First-principles data

intermetallic Sr₂Mg₃In (space group R3̄m)
functional: r²SCAN
interband imaginary permittivity ε″ at 3 eV: 6.6
interband imaginary permittivity ε″ at 5 eV: 2.6

C₁₃H₈BrClFNO (space group P1̄)
functional: r2SCAN+rVV10
C45: -3.2 GPa
C46: 4.1 GPa
C56: -3.2 GPa